formula, symmetry, system, theory, result
TiGeSb (100) surface, P4/nmm, 7.4 Å thick layer, PBEsol, average distance from each atom to its closest neighbor 2.675 Å; height difference between the highest and lowest nuclei in the film 5.600 Å; separation of the closest pair of atoms 2.571 Å
Ni2SeTe, P4mm, "two-dimensional structure, 1 layer thick", PBE+D3(BJ), average distance from each atom to its closest neighbor 2.399 Å; thickness excluding van der Waals radii 3.362 Å; cell parameter a 3.559 Å
ThRhAl (10-10) surface, P-62m, 12.3 Å thick layer, r2SCAN, average distance from each atom to its closest neighbor 2.729 Å; height difference between the highest and lowest nuclei in the film 11.02 Å; separation of the closest pair of atoms 2.570 Å
MnP-type IrSi, Pnma, "(001) surface, 9.4 Å film", PBEsol, average distance from each atom to its closest neighbor 2.384 Å; height difference between the highest and lowest nuclei in the film 8.236 Å; separation of the closest pair of atoms 2.373 Å